DFT results

[r²SCAN] Ag2RaGeS4 (I222, No. 23): computed energy gap = 1.17 eV
[HSE] Pb2Se5 (P21212), level: amset-hse06, length: 12, thickness: 3, oxide: 0.7, gates: 2, supply: 0.6, off: -8: polar optical phonon scattering rate (lower of the electron and hole values) = 89.7 per ps
[r²SCAN] GdLu3O6 (Ibca), (110) surface: surface energy σ = 1.40 J m⁻²
[r²SCAN] MgMn2Se2S (P3m1), temperature: 300: four-phonon scattering fraction for heat-carrying modes at 300 K from the Boltzmann transport equation with r2SCAN = 20.8 %, r2SCAN BTE mean free path Λ50 at 50% thermal conductivity accumulation at 300 K = 67.6 nm
[r²SCAN] TlLa2Mo2O12As (C2/c, No. 15): shear elastic modulus = 30 GPa, Young modulus = 79 GPa
[a model fitted to full electron-phonon transport (PBEsol, on bands fitted to HSE06's, with spin-orbit coupling)] WSeS (R3m, No. 160), carriers: electrons (remark: not converged): optimal orientation-averaged n-type S²σ from a model fitted to full e-ph matrix elements = 68 μW/(cm K²)
[r2SCAN+D4] WO5Se (P21/c, No. 14): shear elastic modulus = 30 GPa, Young modulus = 75 GPa
[HSE] PdPo7O16 (P1): computed Eg^dir = 2.19 eV